Calculated properties

Mg2NbPd3 in P4/mmm, (101) surface, 8.5 Å film by r²SCAN => surface energy γ 1.73 J m-2
WRu2Zn in P4/mmm, (110) surface, 8.6 Å film by GGA-PBEsol => surface energy γ 2.61 J m-2
tetragonal BaLa₂Zn₃(101) surface in P4/mmm, 14.3-Å-thick slab by HISS (remark: doubtful: it includes the strain energy of another functional's geometry) => surface energy γ 0.87 J m-2
monoclinic Na₂IrO₄(001) surface in C2/m, 15.7-Å-thick slab by GGA-PBEsol (remark: doubtful) => surface energy γ 0.40 J m-2
orthorhombic Cu₂Al(001) surface in Cmcm, 10.6-Å-thick slab by r²SCAN => surface energy γ 1.29 J m-2
Rb in I4/mmm, (001) surface, 21.3 Å film by HISS (remark: doubtful: it includes the strain energy of another functional's geometry) => surface energy γ 0.09 J m-2
CsLaTe2 in R3m, (11-20) surface, 7.0 Å film by r²SCAN => surface energy γ 0.46 J m-2
orthorhombic UReB₄(010) surface in Cmmm, 13.9-Å-thick slab by N12 (remark: doubtful: it includes the strain energy of another functional's geometry) => surface energy γ 3.18 J m-2
BaPtAl2 in Cmcm, (001) surface, 7.3 Å film by PET-OMAD-S (machine-learned potential) => surface energy γ 0.96 J m-2
tetragonal LaPtAlSi₂(100) surface in I4mm, 13.0-Å-thick slab by rev-vdW-DF2 (remark: doubtful: it includes the strain energy of another functional's geometry) => surface energy γ 1.18 J m-2
CrWN2 in R3m, (11-20) surface, 8.5 Å film by r²SCAN (remark: not the ground state) => surface energy γ 2.07 J m-2
monoclinic ZnGePAs(010) surface in Cc, 11.8-Å-thick slab by r²SCAN => surface energy γ 0.79 J m-2